## dititanium trioxide [Cc]
r²SCAN+U results
3d orbital population per Ti atom (occupied states): 2.1
occupied Ti 3d band center relative to the valence band maximum: -3.61 eV
2p orbital population per O atom (occupied states): 5.0
occupied O 2p band center relative to the valence band maximum: -5.24 eV

## Sn₂Pd₃Te₂ [P2₁/c]
DFT (r2SCAN) results
5s orbital population per Te atom (occupied states): 1.8
Te 5s-band center vs. EF (occupied states): -11.85 eV
5p orbital population per Te atom (occupied states): 4.2
Te 5p-band center vs. EF (occupied states): -3.61 eV

## RhCoAs [P4/nmm]
DFT (r2SCAN) results
3d orbital population per Co atom (occupied states): 7.9
Co 3d-band center vs. EF (occupied states): -1.98 eV
4d orbital population per Rh atom (occupied states): 8.3
Rh 4d-band center vs. EF (occupied states): -2.57 eV
4s orbital population per As atom (occupied states): 1.5
As 4s-band center vs. EF (occupied states): -12.82 eV

## Tl₂Ba₄O₉C [Cm]
DFT (r2SCAN) results
2p orbital population per C atom (occupied states): 1.4
occupied C 2p band center relative to the valence band maximum: -6.52 eV
2p orbital population per O atom (occupied states): 5.1
occupied O 2p band center relative to the valence band maximum: -2.09 eV

## InZnYb [P6₃/mmc]
DFT (r2SCAN) results
5s orbital population per In atom (occupied states): 1.1
In 5s-band center vs. EF (occupied states): -5.93 eV
5p orbital population per In atom (occupied states): 2.7
In 5p-band center vs. EF (occupied states): -2.18 eV

## Na6ZnS4 [P63mc]
DFT (r2SCAN) results
3d orbital population per Zn atom (occupied states): 10
occupied Zn 3d band center relative to the valence band maximum: -5.65 eV
3p orbital population per S atom (occupied states): 5.4
occupied S 3p band center relative to the valence band maximum: -1.20 eV

## Ga₂InTlI₄ [P2/m]
r²SCAN+rVV10 results
6s orbital population per Tl atom (occupied states): 2.0
occupied Tl 6s band center relative to the valence band maximum: -5.13 eV
6p orbital population per Tl atom (occupied states): 1.0
5s orbital population per In atom (occupied states): 1.9
occupied In 5s band center relative to the valence band maximum: -3.41 eV
5p orbital population per In atom (occupied states): 1.0

## V₃C₂ [R-3c]
DFT (r2SCAN) results
3d orbital population per V atom (occupied states): 3.9
V 3d-band center vs. EF (occupied states): -2.76 eV
2p orbital population per C atom (occupied states): 3.3
C 2p-band center vs. EF (occupied states): -4.53 eV

## ZrTcSb [I4/mmm]
DFT (r2SCAN) results
5p orbital population per Sb atom (occupied states): 3.6
Sb 5p-band center vs. EF (occupied states): -4.11 eV

## C4H12CuN2O4 [P21/c]
r²SCAN+rVV10 results
2p orbital population per C atom (occupied states): 2.5
occupied C 2p band center relative to the valence band maximum: -5.74 eV
2p orbital population per O atom (occupied states): 4.7
occupied O 2p band center relative to the valence band maximum: -3.97 eV

## Tl2YBiSe4 [P2/m]
r²SCAN+rVV10 results
6p orbital population per Bi atom (occupied states): 2.3
4p orbital population per Se atom (occupied states): 4.6
occupied Se 4p band center relative to the valence band maximum: -2.53 eV

## NiMn₅P₆O₂₄ [R3]
r²SCAN+U results
3d orbital population per Ni atom (occupied states): 8.2
occupied Ni 3d band center relative to the valence band maximum: -2.00 eV
3d orbital population per Mn atom (occupied states): 4.9
occupied Mn 3d band center relative to the valence band maximum: -3.82 eV
3p orbital population per P atom (occupied states): 1.0
occupied P 3p band center relative to the valence band maximum: -5.84 eV

## ZrSc₄Sb₅ [Immm]
r²SCAN+rVV10 results
5p orbital population per Sb atom (occupied states): 3.9
Sb 5p-band center vs. EF (occupied states): -2.92 eV

## SrGeN2 [Pbca]
DFT (r2SCAN) results
4s orbital population per Ge atom (occupied states): 0.9
occupied Ge 4s band center relative to the valence band maximum: -9.97 eV
4p orbital population per Ge atom (occupied states): 1.3
occupied Ge 4p band center relative to the valence band maximum: -3.84 eV
2p orbital population per N atom (occupied states): 4.5
occupied N 2p band center relative to the valence band maximum: -2.03 eV

## PtRuTi₂ [P4/mmm]
DFT (r2SCAN) results
3d orbital population per Ti atom (occupied states): 2.8
Ti 3d-band center vs. EF (occupied states): -2.85 eV
4d orbital population per Ru atom (occupied states): 7.4
Ru 4d-band center vs. EF (occupied states): -3.29 eV
5d orbital population per Pt atom (occupied states): 8.9
Pt 5d-band center vs. EF (occupied states): -4.52 eV

## CrFr₃F₆ [Fm-3m]
r²SCAN+U results
3d orbital population per Cr atom (occupied states): 3.9
occupied Cr 3d band center relative to the valence band maximum: -1.85 eV
2p orbital population per F atom (occupied states): 5.7
occupied F 2p band center relative to the valence band maximum: -3.28 eV

## Y3Zn9Ge2 [Immm]
DFT (r2SCAN) results
4d orbital population per Y atom (occupied states): 2.7
Y 4d-band center vs. EF (occupied states): -2.19 eV
3d orbital population per Zn atom (occupied states): 10
Zn 3d-band center vs. EF (occupied states): -7.58 eV
4s orbital population per Ge atom (occupied states): 1.6
Ge 4s-band center vs. EF (occupied states): -8.88 eV

## Ca3Ga2Sn4 [C2/m]
DFT (r2SCAN) results
5p orbital population per Sn atom (occupied states): 3.2
Sn 5p-band center vs. EF (occupied states): -1.96 eV

## CuSrN [C2/c]
DFT (r2SCAN) results
3d orbital population per Cu atom (occupied states): 9.5
occupied Cu 3d band center relative to the valence band maximum: -2.89 eV
2p orbital population per N atom (occupied states): 4.7
occupied N 2p band center relative to the valence band maximum: -2.69 eV

## CsScP2Se7 [C2]
r²SCAN+rVV10 results
5p orbital population per Cs atom (occupied states): 6.0
occupied Cs 5p band center relative to the valence band maximum: -7.63 eV
3d orbital population per Sc atom (occupied states): 1.6
occupied Sc 3d band center relative to the valence band maximum: -1.89 eV
3p orbital population per P atom (occupied states): 2.9
4p orbital population per Se atom (occupied states): 4.5

## InCo₂Zr₂ [Cmmm]
DFT (r2SCAN) results
5p orbital population per In atom (occupied states): 2.4
In 5p-band center vs. EF (occupied states): -2.50 eV

## RuLi₂NaH₅ [Immm]
DFT (r2SCAN) results
4d orbital population per Ru atom (occupied states): 7.7
occupied Ru 4d band center relative to the valence band maximum: -1.55 eV
1s orbital population per H atom (occupied states): 1.3
occupied H 1s band center relative to the valence band maximum: -3.91 eV

## Sn₂AuTe [R3m]
r²SCAN+rVV10 results
5d orbital population per Au atom (occupied states): 9.6
Au 5d-band center vs. EF (occupied states): -5.06 eV
5s orbital population per Sn atom (occupied states): 1.8
Sn 5s-band center vs. EF (occupied states): -6.81 eV
5p orbital population per Sn atom (occupied states): 2.3
Sn 5p-band center vs. EF (occupied states): -3.55 eV

## PdHoLaTe₃ [P2₁/m]
r²SCAN+rVV10 results
5d orbital population per La atom (occupied states): 2.0
4f orbital population per La atom (occupied states): 0.2
La 4f-band center vs. EF (occupied states): -2.01 eV
5d orbital population per Ho atom (occupied states): 2.0
4d orbital population per Pd atom (occupied states): 9.4
Pd 4d-band center vs. EF (occupied states): -2.46 eV

## PtRuU₄ [P1]
DFT (r2SCAN) results
6d orbital population per U atom (occupied states): 2.7
U 6d-band center vs. EF (occupied states): -2.54 eV
5f orbital population per U atom (occupied states): 3.0
U 5f-band center vs. EF (occupied states): -1.00 eV
4d orbital population per Ru atom (occupied states): 7.0
Ru 4d-band center vs. EF (occupied states): -2.62 eV

## Rh₂Sc₃Si₂ [Pbcm]
DFT (r2SCAN) results
3d orbital population per Sc atom (occupied states): 1.7
Sc 3d-band center vs. EF (occupied states): -2.21 eV
4d orbital population per Rh atom (occupied states): 8.4
Rh 4d-band center vs. EF (occupied states): -3.25 eV
3p orbital population per Si atom (occupied states): 3.2
Si 3p-band center vs. EF (occupied states): -3.21 eV

## Ag₃Mg₂ [I4/mmm]
DFT (r2SCAN) results
4d orbital population per Ag atom (occupied states): 9.9
Ag 4d-band center vs. EF (occupied states): -5.21 eV

## CuBaSi₂As₃ [Pnma]
DFT (r2SCAN) results
5p orbital population per Ba atom (occupied states): 6.0
occupied Ba 5p band center relative to the valence band maximum: -13.65 eV
3d orbital population per Cu atom (occupied states): 9.8
occupied Cu 3d band center relative to the valence band maximum: -2.52 eV
3p orbital population per Si atom (occupied states): 2.6
4s orbital population per As atom (occupied states): 1.7

## Bi4Mn6O19 [I23]
r²SCAN+U results
2p orbital population per O atom (occupied states): 4.9
O 2p-band center vs. EF (occupied states): -2.91 eV

## N₂H₈NbOF₅ [C2/c]
r²SCAN+rVV10 results
2p orbital population per N atom (occupied states): 4.2
occupied N 2p band center relative to the valence band maximum: -5.84 eV
1s orbital population per H atom (occupied states): 0.4
occupied H 1s band center relative to the valence band maximum: -5.94 eV
4d orbital population per Nb atom (occupied states): 2.3
occupied Nb 4d band center relative to the valence band maximum: -3.03 eV

## Al₄Au₄Pd₅ [I4/m]
DFT (r2SCAN) results
4d orbital population per Pd atom (occupied states): 9.4
Pd 4d-band center vs. EF (occupied states): -3.39 eV
5d orbital population per Au atom (occupied states): 9.6
Au 5d-band center vs. EF (occupied states): -5.33 eV
3p orbital population per Al atom (occupied states): 2.2
Al 3p-band center vs. EF (occupied states): -4.42 eV

## C₃H₄KN₉O₃ [P-1]
r²SCAN+rVV10 results
3p orbital population per K atom (occupied states): 6.0
occupied K 3p band center relative to the valence band maximum: -10.52 eV
2p orbital population per C atom (occupied states): 2.4
occupied C 2p band center relative to the valence band maximum: -5.20 eV
2p orbital population per O atom (occupied states): 4.6
occupied O 2p band center relative to the valence band maximum: -3.00 eV